First-principles data

Sc5Ga3N8 [C222] | DFT (LDA) | reciprocal of the direction-averaged inverse hole effective mass 0.454 m_e
Hf₂GaRbO₆ [#123], (110) in-plane biaxial strain of +4.5% | DFT (LDA) | computed band gap 1.22 eV